Compound, Symmetry, Theory, Result
LuRh2Ge2, I4/mmm, r²SCAN, pressure coefficient of the highest zone-center phonon frequency 4.61 cm⁻¹ per GPa; mode Grüneisen parameter of the highest-frequency zone-center phonon 2.38; pressure coefficient of the highest-frequency Raman mode 4.61 cm⁻¹ per GPa; γ_min for Γ-point modes with ω > 50 cm⁻¹ 1.12; bulk modulus B under hydrostatic conditions 152 GPa
Ta3Fe2OsSb3, I-4m2, r²SCAN, pressure coefficient of the highest zone-center phonon frequency 2.57 cm⁻¹ per GPa; mode Grüneisen parameter of the highest-frequency zone-center phonon 1.45; pressure coefficient of the highest-frequency Raman mode 2.57 cm⁻¹ per GPa; γ_min for Γ-point modes with ω > 50 cm⁻¹ 1.43; bulk modulus B under hydrostatic conditions 193 GPa; maximum zone-center phonon frequency without the nonanalytic correction 341 cm^-1